PdSnSb2 (R3m) | DFT (PBEsol) | density: 6.496 g/cm³ | mean distance to the nearest neighbour: 2.648 Å | lattice constant a: 4.243 Å | lattice constant c: 23.05 Å | mean distance from the Pd site to its 4 nearest neighbours: 2.589 Å
hexagonal Li3Sb (P63/mmc) | DFT (PBEsol) | density: 3.050 g/cm³ | mean distance to the nearest neighbour: 2.688 Å | lattice constant a: 4.654 Å | lattice constant c: 8.278 Å | mean distance from the Sb site to its 11 nearest neighbours: 2.880 Å; vs measured: density = 2.98 g/cm³ (α, Na3As type, X-ray density), a = 4.71, c = 8.326 Å (hexagonal Na3As (D0_18) type, high-temperature modification)
trigonal ordered AlSe0.75S0.25 (No. 156) | r2SCAN+D3(BJ) | density: 3.255 g/cm³ | mean distance to the nearest neighbour: 2.407 Å | lattice constant a: 3.693 Å | lattice constant c: 32.56 Å | mean distance from the Al site to its 4 nearest neighbours: 2.449 Å
rhombohedral Na2AlBZrO6 (No. 160) | DFT (PBE) | density: 3.064 g/cm³ | mean distance to the nearest neighbour: 1.783 Å | lattice constant a: 5.553 Å | lattice constant c: 16.50 Å | mean distance from the Na site to its first shell of neighbours: 3.057 Å